crystal & space group & theory & theoretical band gap [eV] \\
\hline
CaVO$_5$As & P2$_1$ & HSE06 & 2.23 \\